Formula  Space group  System  experiment  Theory  Remark  net magnetic moment μ [μB/atom]
Fe₆InGe  P4/mmm, tetragonal  strained +4.5% in shear between [110] and [001]  -  HSE06 hybrid DFT  doubtful: it relaxed to a cell whose proportions differ from the given one's by over 8%  2.22
ScMnCu₂  P4/mmm, tetragonal  -  -  PBEsol+SOC  -  0.54
trirutile Ta₂VO₆  -  -  -  DFT (PBEsol)  not the ground state  0.32
FeCo₆Sb  P4/mmm, tetragonal  -  -  DFT-LDA  -  1.04
Fe₂Pd₉Cu  P4/mmm, tetragonal  -  -  DFT (PBEsol)  -  0.74
Mn₃FeCo₂Ni₆  Pmm2, orthorhombic  -  -  HISS  -  1.81
Heusler MnCo₂Ge  -  -0.8% (001) biaxial strain  unstrained MnCo2Ge (L21, Fm-3m): saturation moment per atom 1.28 μB (spontaneous magnetisation at 4.2 or 5 K)  TASK  -  1.30
Co₇Pd  P6̄m2, hexagonal  -0.5% (101̄0) biaxial strain  -  r2SCAN meta-GGA  -  1.61
Mn₄P₃  C2/m, monoclinic  at the lattice parameters of Mn₄As₃  -  r2SCAN meta-GGA  -  2.27
KMnBiCl6  P312  spins ferromagnetic  -  r2SCAN meta-GGA  -  0.56
RuFeCoGa  P4̄2m, tetragonal  -  -  DFT-LDA  -  1.04
D03 trimanganese silicide  -  +1% (001) biaxial strain  -  MS-PBEl  -  0.75
Na₆CrFeSi₂C₂O₁₄  Pm, monoclinic  strained +2.25% in shear between [010] and [100]  -  DFT (PBEsol)  not the ground state  0.31
Ti₂Co₃Ni₂Al₃  P4mm, tetragonal  at the lattice parameters of Ti₂Ru₃Ni₂Al₃  -  r2SCAN meta-GGA  -  0.32
FeCo₂Ni  P4/mmm, tetragonal  -  -  r2SCAN meta-GGA  -  1.77
Hf3FeCo2  P4/mmm  -  -  PBEsol+SOC  doubtful  0.21